Computed values

[derived from a search for surface states (r2SCAN)] trigonal calcium magnesium arsenide CaMg₂As₂ in P3̄m1, No. 164: share of the crystal's semilocal gap that the face keeps = 100 %
[derived from a search for surface states (r2SCAN)] monoclinic Ga₂Ge₂O₇ in P2/m, No. 10: share of the crystal's semilocal gap that the face keeps = 80 %
[derived from a search for surface states (r2SCAN+rVV10)] tetragonal In₂Se₂S in I4₁md, No. 109: share of the crystal's semilocal gap that the face keeps = 0.00 %
[derived from a search for surface states (r2SCAN+rVV10)] orthorhombic Be₄TeSe₃ in Pmn2₁, No. 31 (remark: may differ on a face or cut of like energy): share of the crystal's semilocal gap that the face keeps = 93 %
[derived from a search for surface states (r2SCAN)] orthorhombic Be₂SeS in Pmn2₁, No. 31 (remark: may differ on a face or cut of like energy): share of the crystal's semilocal gap that the face keeps = 94 %
[derived from a search for surface states (r2SCAN+rVV10)] CdBeTe2 in Pmc21 (remark: may differ on a face or cut of like energy): share of the crystal's semilocal gap that the face keeps = 100 %
[derived from a search for surface states (r2SCAN)] trigonal Al₆Be₈Mg₃Ge₂N₁₆ in P3̄m1, No. 164: share of the crystal's semilocal gap that the face keeps = 100 %
[derived from a search for surface states (r2SCAN)] orthorhombic Al₃AgAs₂S₂ in Pmc2₁, No. 26: share of the crystal's semilocal gap that the face keeps = 100 %
[derived from a search for surface states (r2SCAN)] orthorhombic BeZnSi₂N₄ in Pmn2₁, No. 31: share of the crystal's semilocal gap that the face keeps = 75 %
[derived from a search for surface states (r2SCAN)] orthorhombic strontium magnesium arsenide SrMg₂As₂ in Pnma, No. 62 (remark: may differ on a face or cut of like energy): share of the crystal's semilocal gap that the face keeps = 90 %
[derived from a search for surface states (r2SCAN+rVV10)] orthorhombic cadmium zinc beryllium telluride CdZnBe₂Te₄ in Pmn2₁, No. 31 (remark: may differ on a face or cut of like energy): share of the crystal's semilocal gap that the face keeps = 100 %
[derived from a search for surface states (r2SCAN)] monoclinic IrSiSe in P2₁/c, No. 14: share of the crystal's semilocal gap that the face keeps = 72 %
[derived from a search for surface states (r2SCAN)] triclinic Ga₂Si₃O₉ in P1̄, No. 2 (remark: may differ on a face or cut of like energy): share of the crystal's semilocal gap that the face keeps = 75 %
[derived from a search for surface states (r2SCAN)] triclinic Be₄CuTe₃SeI in P1, No. 1: share of the crystal's semilocal gap that the face keeps = 82 %
[derived from a search for surface states (r2SCAN)] orthorhombic gallium aluminum arsenide GaAlAs₂ in Pna2₁, No. 33 (remark: may differ on a face or cut of like energy): share of the crystal's semilocal gap that the face keeps = 89 %
[derived from a search for surface states (r2SCAN)] monoclinic cadmium zinc beryllium oxide CdZnBe₂O₄ in Pc, No. 7: share of the crystal's semilocal gap that the face keeps = 92 %
[derived from a search for surface states (r2SCAN+rVV10)] rhombohedral BeB₁₂N₂ in R3̄m, No. 166 (remark: may differ on a face or cut of like energy; the crystal distorts in a learned potential): share of the crystal's semilocal gap that the face keeps = 17 %
[derived from a search for surface states (r2SCAN)] orthorhombic indium aluminum arsenide InAl₂As₃ in Cmc2₁, No. 36 (remark: may differ on a face or cut of like energy): share of the crystal's semilocal gap that the face keeps = 97 %
[derived from a search for surface states (r2SCAN+rVV10)] rhombohedral MgSrSbCl in R3̄m, No. 166: share of the crystal's semilocal gap that the face keeps = 100 %
[derived from a search for surface states (r2SCAN)] monoclinic Ga₂Mg₃BaGe₂O₁₀Cl₂ in C2, No. 5: share of the crystal's semilocal gap that the face keeps = 95 %
[derived from a search for surface states (r2SCAN)] tetragonal BeCaPH in P4/nmm, No. 129: share of the crystal's semilocal gap that the face keeps = 93 %
[derived from a search for surface states (r2SCAN+rVV10)] orthorhombic Cd₃TeSe₂ in Fdd2, No. 43 (remark: may differ on a face or cut of like energy): share of the crystal's semilocal gap that the face keeps = 100 %
[derived from a search for surface states (r2SCAN+rVV10)] monoclinic AlBeMgAgTe₄ in Pc, No. 7: share of the crystal's semilocal gap that the face keeps = 98 %
[derived from a search for surface states (r2SCAN)] monoclinic GeS₂O₈ in P2₁/c, No. 14 (remark: may differ on a face or cut of like energy): share of the crystal's semilocal gap that the face keeps = 63 %
[derived from a search for surface states (r2SCAN+rVV10)] wurtzite-derived MgGeN₂ (remark: may differ on a face or cut of like energy): share of the crystal's semilocal gap that the face keeps = 82 %
[derived from a search for surface states (r2SCAN+rVV10)] rhombohedral strontium lead sulfide SrPbS₂ in R3̄m, No. 166 (remark: may differ on a face or cut of like energy): share of the crystal's semilocal gap that the face keeps = 100 %
[derived from a search for surface states (r2SCAN)] Zr₂Y₂O₇ pyrochlore (remark: a learned potential puts a cut that couldn't be used 0.30 J/m² lower): share of the crystal's semilocal gap that the face keeps = 55 %
[derived from a search for surface states (r2SCAN)] thortveitite-type In₂Si₂O₇: share of the crystal's semilocal gap that the face keeps = 82 %
[derived from a search for surface states (r2SCAN)] orthorhombic thulium silver sulfide TmAgS₂ in Pnma, No. 62 (remark: may differ on a face or cut of like energy; 4f levels left out): share of the crystal's semilocal gap that the face keeps = 100 %
[derived from a search for surface states (r2SCAN+rVV10)] In3PS3 in Pmn21 (remark: may differ on a face or cut of like energy): share of the crystal's semilocal gap that the face keeps = 100 %
[derived from a search for surface states (r2SCAN)] tetragonal BeAg₂GeSe₄ in I4̄, No. 82 (remark: may differ on a face or cut of like energy; a learned potential puts a cut that couldn't be used 0.08 J/m² lower): share of the crystal's semilocal gap that the face keeps = 61 %
[derived from a search for surface states (r2SCAN)] triclinic GaAgSi₃H₂Br₃ in P1̄, No. 2: share of the crystal's semilocal gap that the face keeps = 100 %